{"formula": "Na₃NbSe₄(001) surface", "sg": "I4̄3m, #217", "case": "14.7-Å-thick slab", "xc": "PET-OMAD-S (machine-learned potential)", "surface energy [J/m2]": 0.21}
{"formula": "MgYNiCu", "sg": "F-43m", "xc": "WC", "remark": "doubtful: it includes the strain energy of another functional's geometry", "E_f [eV per atom]": -0.23}
{"formula": "PbSe", "sg": "P63/mmc", "xc": "HSE06", "calculated direct gap E_g,dir [eV]": 0.173, "experiment": "PbSe (rocksalt, Fm-3m): smallest direct gap = 0.29 eV (300 K)"}
{"formula": "SrCuZn", "sg": "P-62m", "xc": "HSE06", "calculated bandgap [eV]": 0.00}
{"formula": "Sc5RhPd4", "sg": "P4/mmm", "case": "(101) surface, 12.8 Å film", "xc": "SevenNet-0 (machine-learned potential)", "surface energy [J/m2]": 1.29}
{"formula": "Cu₄InSb", "sg": "F4̄3m, #216", "case": "Sb_Cu[0], 24-atom supercell, referenced to the pure elements", "xc": "r2SCAN+rVV10+SOC", "remark": "doubtful", "formation energy [eV]": 1.31}
{"formula": "Ag₃RuSc₄", "sg": "P4/mmm, #123", "case": "V_Sc[0] (13-fold site), 32-atom supercell, referenced to the pure elements", "xc": "SevenNet-0 (machine-learned potential)", "formation energy [eV]": 2.24}
{"formula": "LaPbSbO6", "sg": "P312", "case": "neutral O vacancy, 27-atom cell", "xc": "r2SCAN", "average outward displacement of the defect's nearest neighbors [angstrom]": 0.045, "greatest distance moved by any host atom [angstrom]": 0.494}
{"formula": "Ti2Pt2Se7Te", "sg": "Pm", "case": "neutral Se vacancy (site 6 of 7), 24-atom cell", "xc": "MVS", "N(E) within ~0.4 eV of E_F [states/eV per atom]": 0.386}
{"formula": "BeHgS2", "sg": "Pmn21", "case": "(100) surface, 5.5 Å film", "xc": "r2SCAN+SOC", "remark": "doubtful: it includes the strain energy of another functional's geometry", "surface energy [J/m2]": 0.35}
{"formula": "AlBa₂(110) surface", "sg": "C2/m, #12", "case": "8.8-Å-thick slab", "xc": "PET-OMAD-S (machine-learned potential)", "remark": "doubtful: a label or description may not fit the structure that was computed", "surface energy [J/m2]": 0.25}
{"formula": "CoF₆K₂", "sg": "Fm3̄m, #225", "xc": "rSCAN", "largest on-site spin moment [μ_B]": 3.449}